At the DFT (r2SCAN) level, orthorhombic Co2Sc3Hf [Fmm2, orthorhombic] shows a density of states within about 0.2 eV of the Fermi energy of 1.153 states/eV per atom.
According to AM05, Ta5NbC3 [P3m1] has a density of states within about 0.2 eV of the Fermi energy of 0.247 states/eV per atom.
At the optB86b-vdW level, trigonal Ni2Pt7 [P-31m, trigonal] ((11-20) in-plane biaxial strain of +2.4%) shows a density of states within about 0.2 eV of the Fermi energy of 1.655 states/eV per atom, a spin polarisation near the Fermi level of -42.54 % and a largest single-site spin moment (m_max) of 0.886 μ_B.
According to DFT (LDA), orthorhombic AgRhMo2 [Pmmm, orthorhombic] (at the lattice parameters of Mo2RhNi) has a density of states within about 0.2 eV of the Fermi energy of 0.753 states/eV per atom and an average vF of 4.177 10⁵ m/s.
At the r2SCAN+SOC level, tetragonal GaAgZr4 [I422, tetragonal] (-1.6% uniaxial deformation along [100]) shows a density of states within about 0.2 eV of the Fermi energy of 1.057 states/eV per atom.
At the DFT (LDA) level, tetragonal ScLaP2 [P4/mmm, tetragonal] (at the lattice parameters of LaYP2) shows a density of states within about 0.2 eV of the Fermi energy of 0.128 states/eV per atom.
At the DFT (PBEsol) level, epsilon-Fe2N-type divanadium carbide shows a density of states within about 0.2 eV of the Fermi energy of 0.537 states/eV per atom, a Voigt–Reuss–Hill shear modulus of 138.5 GPa, a VRH-averaged elastic modulus E of 353.9 GPa, a C11 of 450.9 GPa, a C12 of 189.2 GPa and a C13 of 162.5 GPa.
According to MS-B86bl, cubic AlFeMn2 [F-43m, cubic] has a density of states within about 0.2 eV of the Fermi energy of 0.928 states/eV per atom, an average vF of 2.142 10⁵ m/s, a spin polarisation near the Fermi level of 5.42 % and a largest single-site spin moment (m_max) of 3.377 μ_B.
At the r2SCAN-L level, hexagonal Zr4C2SbP [P-6m2, hexagonal] shows a density of states within about 0.2 eV of the Fermi energy of 0.515 states/eV per atom.
At the hybrid DFT (HSE06) level, cubic ZnPtZr6 [Pm-3, cubic] shows a density of states within about 0.2 eV of the Fermi energy of 0.815 states/eV per atom.
At the hybrid DFT (HSE06) level, tetragonal ZnGa2In [P4/mmm, tetragonal] (at the lattice parameters of InGa2Sn) shows a density of states within about 0.2 eV of the Fermi energy of 0.398 states/eV per atom.
At the r2SCAN+D3(BJ) level, hexagonal SnSTe [P63mc, hexagonal] shows a density of states within about 0.2 eV of the Fermi energy of 0.191 states/eV per atom.